Fe₂Zn₂OTe₃ (P222₁) was studied in PBEsol+DMFT, where its largest lasting moment of a d shell in the paramagnet equals 2.425 μB and its largest instantaneous moment of a d shell equals 2.644 μB. the L21 MgNi₂Sb (110) surface (4.3 Å film) was studied in PBEsol+DMFT, where its largest lasting moment of a d shell in the paramagnet equals 0.072 μB, its largest instantaneous moment of a d shell equals 0.903 μB and its mass enhancement of the quasiparticles equals 1.322. Within PBEsol+DMFT, a Mg dopant on a Co site (12-fold site) in antiperovskite Co₄N (3.12% Mg) is found to have a largest lasting moment of a d shell in the paramagnet of 1.747 μB and a largest instantaneous moment of a d shell of 1.920 μB. A Cr dopant on a vanadium site in VSnS₂Se₂ (P-3m1) (1 in 4) was studied in PBEsol+DMFT, where its largest lasting moment of a d shell in the paramagnet equals 3.046 μB and its largest instantaneous moment of a d shell equals 3.312 μB. Within PBEsol+DMFT, Rb₂CoSe₂ (Ibam) (remark: not the ground state) is found to have a largest lasting moment of a d shell in the paramagnet of 2.844 μB and a largest instantaneous moment of a d shell of 2.877 μB. A C dopant on an O site (site 3 of 4) in NbVO₅ (Pnma) (1 in 20) was studied in PBEsol+DMFT, where its largest lasting moment of a d shell in the paramagnet equals 0.279 μB and its largest instantaneous moment of a d shell equals 1.531 μB. Within PBEsol+DMFT, FePt₄Ni₃ (I4/mmm) is found to have a largest lasting moment of a d shell in the paramagnet of 2.833 μB and a largest instantaneous moment of a d shell of 3.002 μB. CrPdAg₂ (P4/mmm) was studied in PBEsol+DMFT, where its largest lasting moment of a d shell in the paramagnet equals 4.551 μB and its largest instantaneous moment of a d shell equals 4.604 μB.